Task: estimate the r²SCAN ΔSCF on r²SCAN+rVV10 geometries result for an O atom (in a molecule with no bond to the surface; bonded to C and Hf; accepting an H bond from O) of intact adsorbed Hf(MeCp)2Me(OMe) on OH-terminated amorphous SiO2 (4.1 OH nm⁻²) (coverage 0.69 per nm²) (remark: its lab check passed, but had no case like this; one small patch, and a learned potential made the glass; the surface is metastable, as it has a lower form).
Answer: O 1s core-level binding energy (CLBE, from the surface's pre-adsorption vacuum level, aligned to one measured peak) 537.09 eV, O 1s BE shift from the substrate signal -1.11 eV, initial-state contribution to the O 1s core-level shift relative to the substrate peak -0.47 eV and final-state component of the O 1s CLS (referenced to the substrate line) -0.64 eV